[r²SCAN+rVV10] SrPuH2Cl8 (space group C2/m): effective density of states in the valence band at 300 K = 2.2e+20 per cm³, VB1–VB2 splitting in the spin channel of the VBM = 0.00 eV, energy separation between the spin-up and spin-down valence-band maxima = 0.52 eV
[r²SCAN+rVV10] Cs3Ca2CuCl9 (space group C2/m): effective density of states in the valence band at 300 K = 3e+20 per cm³, VB1–VB2 splitting in the spin channel of the VBM = 0.60 eV, energy separation between the spin-up and spin-down valence-band maxima = 0.39 eV